First-principles data

RPBE + transition-state theory with a kT/h prefactor gives an O vacancy near the SiO₂/GaN interface, polar faces of GaN (1.1 Å into the amorphous SiO2 from interface 2, the N face, (000-1), of GaN against SiO2, total charge 0, reaction: Si-Si + a free H atom → Si• + H-Si, or a bridge of H) (remark: one path at one site in one model; not checked against measurements) a base-10 logarithm of the zero-point-corrected forward rate in s⁻¹ at 125 °C of 5.8, a base-10 logarithm of the zero-point-corrected forward rate in s⁻¹ at 400 °C of 8.9, a log10(k_reverse [s⁻¹]) at 125 °C, incl. ZPE of -3.8 and a log10(k_reverse [s⁻¹]) at 400 °C, incl. ZPE of 3.3.

rev-vdW-DF2 predicts that the band of the Hf-N stretch of N bonded to two C and Hf (mixed with the rock of CH3 bonded to C; one mode per cell) at the reacting site before the step O-Hf(NEtMe)(OH)2* + H2O → O-Hf(OH)3* + HNEtMe (earlier: Hf(NEtMe)4 binds at O-H and loses NEtMe as HNEtMe, then H2O replaces the grafted group's NEtMe with OH, releasing HNEtMe (twice)) on alpha-cristobalite SiO₂ (101) surface carrying 4.9 × 10¹⁴ single silanols/cm² (simulation cell of 1.6 nm²) (remark: not checked against measurements; less sure, as it couples to atoms that were held) has a per-cell infrared absorption intensity for light polarized normal to the surface of 9.8 km/mol.

LAK on r2SCAN geometries gives cubic SrTiO₃ (Pm-3m) containing 1.0×10²¹ cm⁻³ substitutional Sb on Ti sites (6.25% site fraction) (periodic neutral impurities, r2SCAN lattice of the undoped host, spin-orbit coupling neglected) (remark: the same calculation in HSE06 missed its lab check; forms that distort the whole host were lower) a theoretical bandgap shift of the undoped host with the same number of added electrons and a uniform compensating background of 0.090 eV, an optical effective mass for the same electron doping modelled by a uniform neutralising background instead of dopants of 0.772 m_e and an unscreened plasma energy Ep of the undoped host with an equal conduction-electron density on a uniform positive background of 1.37 eV.

RPBE on r2SCAN geometries predicts that the B recoil in boron nitride in F4̄3m (single 27.1 eV recoil event in a 184-atom cell at 0 K, 4-fold N coordination, launched ~3° from [110] and 38° from the vector to a bonded neighbour, initial line of flight passing 0.1 Å from the B atom 2.5 Å ahead) (remark: not checked against measurements) has a total formation energy of the relaxed residual defects of 14.09 eV.

r2SCAN+rVV10 on rescaled r2SCAN geometries gives fluorine trapped by the titanium vacancy in TiTaN₂ in I4₁/amd (F next to 6 N, 2 Ta and 1 Ti, vacancy formation included, F from F₂ gas, removed Ti referenced to the pure element) (remark: not checked against measurements; the real crystal is probably full of vacancies, unlike this ideal one) a solution energy E_sol excluding zero-point energy of 0.66 eV and a solution energy including r2SCAN zero-point energy of 0.70 eV.

r2SCAN+rVV10 gives Nd-substituted wurtzite GaN (33.3% cation-site substitution) (stress-free, Ga₃₂Nd₁₆N₄₈ SQS supercell, one configuration) (remark: not checked against measurements) an open-circuit LA velocity along c, vL^D of 6.00 km s⁻¹.

r2SCAN+rVV10 predicts that initially clean anatase TiO₂(001) after substitution of 10.9 O atoms per nm², each by 2 F (cell area 1.28 nm²) (remark: a rebuilt layer, which a real surface needn't reach; the starting surface has a lower form) has a mean Bader charge on the unmodified surface, lifted Ti bonded to 6 added F of 2.29 e and a mean Bader charge on the modified surface, lifted Ti bonded to 6 added F of 2.48 e.

r2SCAN predicts that an O atom (bonded to 3 In; 2.89 Å from the defect) at an O vacancy holding two H (charge 0; as two H on metals; the missing O was bonded to 3 In; nearest metals In at 1.8 Å, In at 2.2 Å, In at 2.3 Å, In at 3.1 Å and In at 3.3 Å) in a-In-Zn-O (cation ratio In:Zn = 5:1) (remark: not checked against measurements; a learned potential made the glass; includes a lasting rearrangement of the glass; with the core hole its sign may differ) has an initial-state O 1s core-level binding energy shift relative to the O average in the defect-free film of -0.12 eV and an initial-state ΔBE(O 1s) vs. the same atom without the defect of 0.01 eV.

r2SCAN predicts that a Ga atom (bonded to 5 O at 1.84 to 2.27 Å) in a-In-Ga-O (cation ratio In:Ga = 1:5) (pristine structure from quench run 5) (remark: such values missed their lab check; a learned potential made the glass; the sign means little, as η is near 1) has a ⁷¹Ga quadrupolar coupling constant C_Q of 17.4 MHz and a η (EFG) of 1.

r2SCAN+rVV10 predicts that a surface Hf atom (bonded to 4 O, and to O and C of the adsorbate; 0.7 Å below the adsorbate-free surface's top heavy atom) beside reacted AlMe2(OiPr) (split into C4H10AlO (on Hf and O) and CH3 (on Hf)) on bare (001) surface of monoclinic HfO₂ (coverage 0.95 × 10¹⁴ cm⁻²) (remark: the surface is metastable, as it has a lower form; other products may be lower) has a shortest Hf–O bond length of 1.91 angstrom, a longest Hf–O bond of 2.23 angstrom, a hafnium–oxygen bond distance to the adsorbate of 2.27 angstrom and a hafnium–carbon bond distance to the adsorbate of 2.36 angstrom.

HSE06 on r2SCAN geometries predicts that an O atom (bonded to 2 In and 1 Zn; 3.90 Å from the defect) at an O vacancy (charge 0; the missing O was bonded to 4 In; nearest metals In at 1.8 Å, In at 1.9 Å, In at 1.9 Å, In at 3.6 Å and In at 3.7 Å) in amorphous oxide with a metal composition of In:Ga:Zn = 5:1:3 (remark: such values missed their lab check; a learned potential made the glass) has a ¹⁷O quadrupole coupling constant (C_Q) of 4.13 MHz.

HSE06 predicts that an oxygen–silicon defect pair (O_N–Si_Al) in wurtzite aluminum nitride in P6₃mc (charge -1, spin 1/2, about Cs symmetry, nucleus: N with 4 Al at 1.88 to 1.90 Å, 3.62 Å from the atom with the most spin, mean of 2 alike) has a ¹⁴N Fermi contact hyperfine constant of 17.8 MHz, a ¹⁴N anisotropic hyperfine constant b (A∥ = a + 2b) of 1.23 MHz, an e²Qq/h (¹⁴N) of -0.20 MHz, a quadrupole asymmetry parameter of 0.76, a N↑ − N↓ in the atom's Voronoi cell of 0.033 electrons and a site-projected net spin of s character (PAW sphere) of 0.006 electrons.